Simulation summary

gaseous TiCl(NH2), name: amidochlorotitanium; ωB97M-V without VV10//ωB97X-D3(BJ); dipole moment 3.55 D
Ni3Al [Pm-3m], F trapped at a vacancy of Ni; PBEsol on rescaled r²SCAN geometries (remark: not checked against measurements; run without spin, though r2SCAN would give the crystal moments); log₁₀ cv for 50% F trapping at 100 °C (cv in vacancies per host atom) -36.0; log₁₀ cv for 50% F trapping at 400 °C (cv in vacancies per host atom) -20.6; log₁₀ cv for 50% F trapping at 800 °C (cv in vacancies per host atom) -13.5
clean copper (110) surface, reaction Hf(NMe2)4 → Hf(NMe2)3* + NMe2* (Hf(NMe2)4 = tetrakis(dimethylamido)hafnium) at a full inhibitor layer of butanethiol (bound by BuSH → C4H9S* + ½ H2; 5.6 per nm²), less one molecule per cell,, supercell area 1.08 nm², p_gas = 10 Pa; transition-state theory on r²SCAN+rVV10 (remark: not checked against measurements; a surface atom is drawn up, over an unknown barrier; from a constrained structure, not a true saddle; the inhibitors move aside, over an unknown barrier; with estimated vibrations); log10 A (s⁻¹), reaction from the adsorbed state, 250 °C 9.9; log10 of the rate constant from the adsorbed state in s⁻¹ at 250 °C -24.8
fcc Ir, Ir-vacancy-assisted migration of Ir-site In, path: the lowest for long-range travel; GGA-PBEsol (remark: this method missed its lab check); migration volume (positive if pressure raises the barrier) 3.3 Å³; rate of change of the diffusion barrier with equibiaxial tensile strain in the (111) plane, lowest value over orientations -161 meV/%; biaxial strain sensitivity of the activation energy for migration, (111) plane, tension positive, signed maximum over orientations -76 meV/%; lower limit over orientations of the slope of hopping barrier versus tensile strain, uniaxial loading along [100] -200 meV/%; max. dE_m/dε over orientations (uniaxial stress ∥ [100], tensile ε > 0) 69 meV/%
reaction Mo(CH2CHCH2)Cp(CO)2* + O* → MoCp(CO)2* + CH2CH(CH2)O* on Mo(321); RPBE//rev-vdW-DF2 (remark: this method puts whole depositions too far uphill); reaction energy E_rxn, non-interacting separate adsorbates 0.07 eV
wurtzite GaN, 180° domain wall, (10-10) wall plane, zigzag IDB*; RPA@r²SCAN on r²SCAN+rVV10 geometries (remark: not checked against measurements; in a short cell, with convergence untested); domain wall energy 337 mJ/m²; energy barrier for domain-wall motion by one step, per unit area 573.0 mJ/m²
the gas-phase reaction Si(NMe2)3(O2CH) → SiH(NMe2)3 + CO2; transition-state theory on CCSD(T)//PBE0-D3(BJ) (remark: not checked against measurements); base-10 logarithm of the high-pressure limiting rate constant (in s⁻¹) at 200 °C -13.0; base-10 logarithm of the high-pressure limiting rate constant (in s⁻¹) at 300 °C -8.5; base-10 logarithm of the high-pressure limiting rate constant (in s⁻¹) at 400 °C -5.3
a free-standing (-111) film of 6 cation layers cut from monoclinic (P21/c) ZrO2, bare, doped with 1 La for Zr and 1 interstitial H per 44 Å² cell, dopants in the outermost cation layer; r²SCAN on r²SCAN+rVV10 geometries (remark: the same calculation in r2SCAN+rVV10 missed its lab check); energy of segregation from the slab's innermost layers (negative when energetically favourable) -2.532 eV per La
amorphous SiO2 with 4.1 OH/nm², reaction MoF6 → MoF5* + F* at a full inhibitor layer of ethanol (bound by EtOH + OH* → C2H5O* + H2O; 3.4 per nm²), less one molecule per cell,, A = 1.45 nm² per cell; r²SCAN+rVV10 (remark: one patch of a glass that a learned potential made; the slab has a lower form); Bader charge of the reacting Si atom at the transition state 3.36 e; Bader charge of the reacting O atom at the transition state -1.14 e; Bader charge of the reacting Mo atom at the transition state 3.15 e; Bader charge of the reacting F atom at the transition state -0.83 e
gaseous AlMe(SH), name: methyl(sulfanyl)aluminium; ωB97X-D3(BJ); Al Hirshfeld charge 0.34 e; Hirshfeld fragment charge of the CH3 ligand -0.17 e; net charge on the sulfhydryl group from Hirshfeld population analysis -0.18 e; Hirshfeld atomic spin population of aluminum 0.77; Hirshfeld-partitioned spin population of the methyl fragment 0.12; Hirshfeld spin population on the sulfanyl ligand 0.11
HCl on the unpassivated (111) face of bixbyite-phase In2O3, coverage 0.56 per nm², reacted: split into Cl (on In) and H (on O), 1 Cl-H bond opened; ωB97M-V//r²SCAN+rVV10 (remark: not checked against measurements; other products may be lower); ΔE_ads, reactive, from the gas phase (exothermic < 0) -2.87 eV
Hf0.5Zr0.5O2 (polar orthorhombic Pca2₁) doped with Ca on 3.12% of the cation sublattice and charge-balanced by vacancies on 1.56% of O sites, (001)-oriented film at 0% epitaxial strain, biaxial, one Zr16Hf15CaO63 special quasirandom structure, uniform switching in which polar layers become spacers and vice versa; r²SCAN+rVV10 (remark: this method missed its lab check; real films switch at far lower fields); intrinsic coercive field from max. dE/dP along the path, forward switching 10.5 MV/cm; Ec,int from the path's maximum slope, backward direction 10.1 MV/cm
W(CH3)2 on W(110); optB88-vdW//rev-vdW-DF2 (remark: the same calculation in rev-vdW-DF2 missed its lab check); ΔEf (vs. W(s), CH4(g), H2(g)) 0.86 eV
a-GaZnO (Ga:Zn = 1:2), O atom (bonded to 4 Zn at 1.94 to 2.12 Å), defect-free quenched configuration #1; HSE06 on r²SCAN geometries (remark: such values missed their lab check; a learned potential made the glass); ¹⁷O quadrupole coupling constant (C_Q) 5.25 MHz
sapphire (Al2O3), Gd incorporated on the Al sublattice (Gd_{Al}), neutral defect, directionally averaged; r²SCAN + T-matrix and Boltzmann transport (remark: this method missed its lab check; may not be converged in the phonon mesh); defect concentration for a 10% reduction in lattice thermal conductivity at 300 K 1.2e+19 per cm³; defect concentration for a 50% reduction in lattice thermal conductivity at 300 K 2.1e+20 per cm³
an isolated pair of neutral F and Zr atoms, lowest electronic state found, positive if the Zr end is positive; scalar-relativistic r²SCAN; dipole moment at a separation of 1.6 Å 1.38 D
N in place of one Si atom in the top plane of the Si-terminated hexagonal MoSi2(10-11) surface, N moves off-site on relaxation; rev-vdW-DF2 (remark: this method missed its lab check on pure metals); substitution energy E_sub with NH3 gas minus 3/2 H2 as the N reservoir and solid Si as the Si reservoir 0.98 eV; segregation energy relative to the equivalent site 4.5 Å below the surface (negative if this site is favored) -2.54 eV
TiO2 in the rutile structure with Mg on 1 of the Ti sites and 1 O site left vacant in 8 formula units, (101) epilayer commensurately strained on IrO2, most stable atomic arrangement identified, sp. gr. P1, crystallographic axes of ideal rutile; LDA (remark: not checked against measurements; for one orientation of the dopants); lattice parameter a 4.603 Å; unit-cell edge length b 4.440 Å; lattice parameter c 2.964 Å; volume per formula unit 30.28 Å³; maximum lattice angle deviation from 90° 1.4 degrees
amorphous La2Si2O7, reaction La-O + H2O → La-OH + H-O of one molecule with one La-O bond, at one 2.64 Å bond picked as typical, with the attacked La bonded to 8 O, and the leaving O to 1 Si and 3 La at angles of 94°, 98° and 113° to the bond; rev-vdW-DF2 on r²SCAN+rVV10 geometries (remark: not checked against measurements; a learned potential made the glass; other bonds change too; the search is unsure in glasses with a metal); reactant complex energy with respect to the isolated molecule and the empty glass -0.78 eV
a free-standing (011) film of 8 cation layers cut from polar orthorhombic (Pca21) Hf0.5Zr0.5O2, polar axis c, Hf and Zr in alternate planes, bare, faces named by its polarization as cut; r²SCAN+rVV10 (remark: not checked against measurements); energy of the parent bulk crystal relative to the bulk monoclinic (P21/c) phase 38.7 meV per cation
Ge-substituted Pca2₁ ZrO2, 6.25% of cation sites, (001) epitaxial film, +2% biaxial strain, alloy modeled by one Zr30Ge2O64 SQS; LDA (remark: not checked against measurements); calculated bandgap energy (counting any defect levels) 3.75 eV
gas-phase reaction CH3NHCH2CH2N(CH3)CH3 → CH3N(CH3)CHCH2 + CH3NH2; r²SCAN+rVV10//PBE0-D3(BJ) (remark: the same calculation in ωB97M-V missed its lab check on main-group barriers); enthalpy of activation at 298 K for a single step 254.3 kJ mol⁻¹
borosilicate glass with four B to 15 Si (modelled as Si30B8O72), reaction Si-O + H2O → Si-OH + H-O of one molecule with one Si-O bond, at one 1.62 Å bond picked as typical, with the attacked Si bonded to 4 O, and the leaving O to 2 Si at an angle of 136° to the bond, with the molecule beside it, before it reacts; r²SCAN+rVV10 (remark: the glass is a bond-switching model); internuclear distance r between the attacked silicon and the leaving oxygen 1.61 Å; distance between the attacked Si and the O of the molecule 2.77 Å; internuclear distance r from the transferred H to the O of the attacking molecule 0.97 Å; distance between the leaving-group oxygen and the transferring hydrogen 3.14 Å
amorphous In-Ga-Zn oxide (In:Ga:Zn = 5:1:3), O atom (bonded to 2 In and 2 Zn; 3.61 Å from the defect) at an O vacancy holding two H (charge +2; as one H on metal and a hydroxyl; the missing O was bonded to 3 In and 1 Zn; nearest metals In at 2.0 Å, In at 2.5 Å, In at 2.6 Å, Zn at 2.6 Å and In at 3.6 Å); r²SCAN (remark: such values missed their lab check; a learned potential made the glass); ¹⁷O quadrupole coupling constant (C_Q) 2.56 MHz; η (EFG) 0.43